With HSE06+D3(BJ), we obtain for HfSn₄S₈Se₂ in C2/m, no. 12 (-1.5% isotropic strain within the (001) plane) a computed band gap of 1.1 eV.
Calculations on Ru₃Co₅ in Pmm2, no. 25 with r²SCAN yield a computed band gap of 0.0 eV.
Calculations on C22H10Cl4N2 in P-1 (at 3 GPa) with GW (G0W0@r²SCAN) yield a computed band gap of 2.9 eV.
Calculations on Sc₅SiSeS₃ in Cm, no. 8 with HSE yield a computed band gap of 0.0 eV.